Compound	Case	Functional	Energy difference ΔE with respect to the unstrained lattice [meV per atom]	Longitudinal stress in uniaxial tension (+) or compression (−) [GPa]
cadmium(II) telluride	+1% uniaxial strain along [111]	r2SCAN+D3(BJ)	0.496	0.533